Formula	Symmetry	System	Functional	Remark	Result
a bilayer of ZrSSe (Se-Zr-S from the bottom) on SnSe2 midway between AbC AcB and AbC BaC stacking	-	sites lettered from the bottom, anions in capitals, strained to a common lattice	DFT (LDA)	not checked against measurements	stacking energy with respect to AbC AcB 5.58 meV per unit cell; vertical distance between the nearest atomic planes of adjacent layers 2.984 Å; dipole potential step (upper vacuum relative to lower vacuum) 10.3 mV
amorphous multicomponent oxide with In, Ga and Zn cations in a mole ratio of 1:2:1	-	Ga atom (neighbours O at 1.93, 1.94, 1.95 and 2.14 Å; H at 1.59 Å; nearest metal Zn at 2.88 Å; 1.59 Å from the defect) at an O vacancy holding one H (charge -1; as H on metal; the missing O was bonded to 1 In, 1 Ga and 1 Zn; nearest metals In at 1.6 Å, Zn at 1.9 Å, Ga at 2.1 Å, Ga at 3.1 Å and Ga at 3.3 Å)	HSE06 on r²SCAN geometries	such values missed their lab check; a learned potential made the glass; it may ionize in a larger cell; metals trap two of the electrons, and in HSE06 such forms are almost never as stable as charge +1; includes a lasting rearrangement of the glass	⁷¹Ga QCC (C_Q) -12.2 MHz; η_Q 0.74
antipolar orthorhombic (Pbca) HfO2 with S on 6.25% of the anion sites	-	σ = 0, Hf32O60S4 supercell	DFT (LDA)	not checked against measurements	calculated band gap (counting any defect levels) 2.58 eV
zinc-blende ZnS	F-43m, No. 216	zinc-site platinum, μ_i = μ_i(pure element) for every species	rev-vdW-DF2 with HSE06 band edges	not checked against measurements	formation energy ΔE_f with the Fermi level at the center of the bandgap 3.19 eV; most stable charge state with the Fermi level at midgap 0.00 e